With PBE0-D3(BJ)//ωB97X-D3(BJ), we obtain for the gas-phase ligand exchange Ti(CH3)2Cp2 + Si2H6 → TiH(CH3)Cp2 + CH3SiH2SiH3 (remark: not checked against measurements) an enthalpy of the singlet transition state relative to the separated reactants at 298 K of 104.7 kJ/mol.
Calculations on the vapor-phase conversion of SiF4 and SiH2I2 into SiF3I and SiH2FI by exchange of ligands with PBE0-D3(BJ)//ωB97X-D3(BJ) (remark: not checked against measurements) yield an enthalpy of the singlet transition state relative to the separated reactants at 298 K of 158.8 kJ/mol.
Calculations on the gas-phase silylation Cu(dmap)2 + Si2H6 → Cu(SiH3)(dmap) + SiH3OCH(CH2N(CH3)2)(CH3) (dmap: 1-dimethylamino-2-propoxide) with ωB97M-V//ωB97X-D3(BJ) (remark: not checked against measurements) yield an enthalpy barrier at 298 K with respect to the free reactants on the doublet potential energy surface of 30.8 kJ/mol.
With r²SCAN-D4//ωB97X-D3(BJ), we obtain for the vapor-phase conversion of SiCl(CH3)3 and GeH4 into SiH(CH3)3 and GeH3Cl by exchange of ligands (remark: not checked against measurements) an enthalpy of the singlet transition state relative to the separated reactants at 298 K of 202.2 kJ/mol.
With PBE0-D3(BJ)//ωB97X-D3(BJ), we obtain for the gas-phase ligand exchange Pt(CH3)2(cod) + SiCl4 → Pt(CH3)(cod)Cl + SiCl3CH3 (cod: 1,5-cyclooctadiene) (remark: not checked against measurements; part of the path wasn't followed, so the barrier may be higher) an enthalpy of the singlet transition state relative to the separated reactants at 298 K of 115.2 kJ/mol.
Calculations on the protonolysis reaction W(CH3)5(OH)(g) + H2O(g) → W(CH3)4(OH)2(g) + CH4(g) with ωB97M-V//ωB97X-D3(BJ) (remark: this method missed its lab check on activation energies) yield an enthalpy of the singlet transition state relative to the separated reactants at 298 K of 39.0 kJ/mol.
Calculations on the gas-phase addition pathway from Ta((CH3)3CN)(N(CH3)2)3 + Si2H6 to Ta(SiH3NC(CH3)3)(N(CH3)2)3(SiH3) with r²SCAN-D4//ωB97X-D3(BJ) (remark: not checked against measurements; a lower saddle may exist) yield an enthalpy of the singlet transition state relative to the separated reactants at 298 K of 115.8 kJ/mol.
With r²SCAN-D4//ωB97X-D3(BJ), we obtain for the gas-phase reaction Hf(CH3O)(MeCp)2(CH3) + SiH(NH2)3 → HfH(CH3O)(MeCp)(CH3) + Si(NH2)3(cyclo[C(CH3)CHCHCHCH]) (second reactant: a molecular model of a hydride on nitride; surface modeled: silicon nitride) (remark: not checked against measurements; the saddle lies below the separated products; another of the model's groups binds in the highest saddle, which may lie too low) an enthalpy of the singlet transition state relative to the separated reactants at 298 K of 147.5 kJ/mol.
With r²SCAN-D4//ωB97X-D3(BJ), we obtain for the silylation channel of the gas-phase GeH4 + SiH2Cl2 reaction leading to GeH3SiHCl2 + H2 (remark: not checked against measurements) an enthalpy of the singlet transition state relative to the separated reactants at 298 K of 236.7 kJ/mol.
Calculations on the protonolysis reaction Hf(CH3O)I3(g) + CH3OH(g) → Hf(CH3O)2I2(g) + HI(g) with PBE0-D3(BJ)//ωB97X-D3(BJ) (remark: the same calculation in ωB97M-V missed its lab check on activation energies) yield an enthalpy of the singlet transition state relative to the separated reactants at 298 K of 4.8 kJ/mol.
With PBE0-D3(BJ)//ωB97X-D3(BJ), we obtain for the gas-phase silylation Ti(CH3)2Cp2 + SiH4 → Ti(SiH3)(CH3)2Cp + CpH (remark: not checked against measurements; part of the path wasn't followed, so the barrier may be higher) an enthalpy of the singlet transition state relative to the separated reactants at 298 K of 189.2 kJ/mol.
Calculations on the vapor-phase conversion of GaHF2 and SiH4 into GaH2F and SiH3F by exchange of ligands with CCSD(T)//ωB97X-D3(BJ) (remark: not checked against measurements; its basis overbinds saddles with such heavy atoms, so the barrier is probably too low) yield an enthalpy of the singlet transition state relative to the separated reactants at 298 K of 22.8 kJ/mol.
With PW6B95-D3(BJ)//ωB97X-D3(BJ), we obtain for the gas-phase protonolysis Ir(hfac)(CO)2 + HCl → IrCl(CO)2 + Hhfac (Hhfac: hexafluoroacetylacetone (enol), hfac: hexafluoroacetylacetonate) (remark: the same calculation in ωB97M-V missed its lab check on activation energies; the saddle lies below the separated products) an enthalpy of the singlet transition state relative to the separated reactants at 298 K of 77.0 kJ/mol.
Calculations on the gas-phase abstraction Ir(acac)(cod) + CH3 → Ir(cyclo[CH2CH2CHCHCH2CHCHCH])(acac) + CH4 (acac: acetylacetonate, cod: 1,5-cyclooctadiene) with PW6B95-D3(BJ)//ωB97X-D3(BJ) (remark: the same calculation in ωB97M-V missed its lab check on activation energies) yield an enthalpy barrier at 298 K with respect to the free reactants on the doublet potential energy surface of 24.1 kJ/mol.
With CCSD(T)//ωB97X-D3(BJ), we obtain for the vapor-phase conversion of Ta(CH3)3Cl2 and GeH4 into TaH(CH3)3Cl and GeH3Cl by exchange of ligands (remark: not checked against measurements; its basis overbinds saddles with such heavy atoms, so the barrier is probably too low) an enthalpy of the singlet transition state relative to the separated reactants at 298 K of 129.2 kJ/mol.
With PBE0-D3(BJ)//ωB97X-D3(BJ), we obtain for the protonolysis reaction GeCl2I2(g) + HI(g) → GeClI3(g) + HCl(g) (remark: the same calculation in ωB97M-V missed its lab check on activation energies) an enthalpy of the singlet transition state relative to the separated reactants at 298 K of 111.9 kJ/mol.